DFT results

- orthorhombic CaO$_{3}$ (Aea2, #41), temperature: 300: Boltzmann equation in the hybrid HSE06 mean lattice thermal conductivity at 300 K by the Boltzmann equation in HSE06 3.14 W/(m K), lattice thermal conductivity in its worst direction at 300 K by the Boltzmann equation in HSE06 3.07 W/(m K), ratio of the best direction's lattice thermal conductivity to the worst's at 300 K by the Boltzmann equation in HSE06 1.07, mean width of the phonons, as a share of their frequency, at 300 K by the Boltzmann equation in HSE06 6.43 %, share of the lattice thermal conductivity that is tunnelling between modes at 300 K by the Boltzmann equation in HSE06 12.71 %
- monoclinic Mg$_{2}$InSbN$_{4}$ (Pc, #7), temperature: 300: Boltzmann equation in the hybrid HSE06 mean lattice thermal conductivity at 300 K by the Boltzmann equation in HSE06 39.13 W/(m K), lattice thermal conductivity in HSE06 at 300 K in the worst direction 35.16 W/(m K), ratio of the best direction's lattice thermal conductivity to the worst's at 300 K by the Boltzmann equation in HSE06 1.23, mean width of the phonons, as a share of their frequency, at 300 K by the Boltzmann equation in HSE06 0.43 %, share of the lattice thermal conductivity that is tunnelling between modes at 300 K by the Boltzmann equation in HSE06 0.27 %